Formula & Symmetry & Case & Functional & Remark & Result \\
\hline
diamond cubic Si & - & interstitial Li next to a Si vacancy, charge +1, spin 1, about Cs symmetry, nucleus: Li with 3 Si at 2.45 to 2.54 Å, part of the defect, 2.45 Å from the atom with the most spin & PBEsol on HSE06 geometries & - & isotropic ⁷Li hyperfine coupling a 6.93 MHz; axial ⁷Li hyperfine coupling b (A∥ = a + 2b) -1.70 MHz; quadrupole coupling eQVzz/h of ⁷Li -0.14 MHz; net spin on the atom (in its Voronoi cell) 0.224 electrons \\
baddeleyite-type HfO2 & - & interstitial Li, charge 0, spin 1/2, about C1 symmetry, nucleus: Li with 5 O at 1.82 to 2.11 Å and 2 Hf at 2.43 to 2.60 Å, part of the defect, 2.43 Å from the atom with the most spin & hybrid DFT (HSE06) & this charge is never the stable one & isotropic ⁷Li hyperfine coupling a 0.56 MHz; axial ⁷Li hyperfine coupling b (A∥ = a + 2b) 0.80 MHz; quadrupole coupling eQVzz/h of ⁷Li -0.29 MHz; field-gradient asymmetry η 0.62; net spin on the atom (in its Voronoi cell) 0.008 electrons; net p spin on the atom (in its PAW sphere) 0.001 electrons \\
InGaZnO4 & P2/m & Li on Zn's site next to Si on Ga's site, Ga and Zn ordered in rows, charge +1, spin 1/2, about C1 symmetry, nucleus: Li with 4 O at 1.92 to 2.11 Å, part of the defect, 2.02 Å from the atom with the most spin & PBEsol on HSE06 geometries & - & isotropic ⁷Li hyperfine coupling a -1.96 MHz; axial ⁷Li hyperfine coupling b (A∥ = a + 2b) 1.59 MHz; quadrupole coupling eQVzz/h of ⁷Li 0.10 MHz; net spin on the atom (in its Voronoi cell) -0.004 electrons \\
bixbyite In2O3 & - & Li replacing In, charge -1, spin 1/2, on the In site with 6 O at a mean 2.19 Å, about C1 symmetry, nucleus: Li with 3 O at 1.92 to 2.33 Å, part of the defect, 2.78 Å from the atom with the most spin & PBEsol on HSE06 geometries & this charge is never the stable one & isotropic ⁷Li hyperfine coupling a -1.17 MHz; axial ⁷Li hyperfine coupling b (A∥ = a + 2b) 0.82 MHz; quadrupole coupling eQVzz/h of ⁷Li -0.15 MHz; net spin on the atom (in its Voronoi cell) -0.001 electrons \\
wurtzite ZnO & P63mc & vacancy on the Zn sublattice next to Li replacing Zn, charge -2, spin 1/2, about C1 symmetry, nucleus: Li with 4 O at 1.92 to 1.98 Å, part of the defect, 1.98 Å from the atom with the most spin & PBEsol on HSE06 geometries & - & isotropic ⁷Li hyperfine coupling a -2.39 MHz; axial ⁷Li hyperfine coupling b (A∥ = a + 2b) 1.81 MHz; quadrupole coupling eQVzz/h of ⁷Li -0.08 MHz; net spin on the atom (in its Voronoi cell) -0.002 electrons \\